{"formula": "rhombohedral CdSnPb₂Te₄", "sg": "R3̄m", "xc": "r²SCAN", "average volume per atom [Å³ per atom]": 32}